Computed values

Task: estimate the AM05 result for Zn2SnO3 [No. 139].
Answer: density of states within about 0.2 eV of the Fermi level 0.115 states/eV per atom